Calculations on Ag₂Cu₃NiSn₂ (No. 6) (uniaxial ε_[001] = +3%, ε⊥ = 0) with PBEsol yield a density of states within about 0.2 eV of the Fermi level of 0.368 states/eV per atom, an energy relative to the unstrained cell of 6.945 meV/atom and a uniaxial stress, positive in tension of 4.765 GPa. Calculations on Pd₂CuPb (No. 187) (under 4 GPa) with PBEsol yield a density of states within about 0.2 eV of the Fermi level of 0.544 states/eV per atom. With optB88-vdW, we obtain for face-centered cubic Mg a density of states within about 0.2 eV of the Fermi level of 0.486 states/eV per atom, a mean Fermi velocity of 11.11 10⁵ m/s, a shear modulus (Hill average) of 13.94 GPa, a Young's modulus (Hill average) of 36.52 GPa, an elastic constant C11 of 44.13 GPa and an elastic constant C12 of 26.01 GPa. In experiments on Mg (P63/mmc), the Young's modulus is 44 GPa (tensile). In experiments on Mg (hcp, P63/mmc), the shear modulus is 17 GPa. Calculations on SrAl₂ (No. 227) (lattice parameters set to CaAl₂ values) with vdW-DF-cx yield a density of states within about 0.2 eV of the Fermi level of 0.461 states/eV per atom.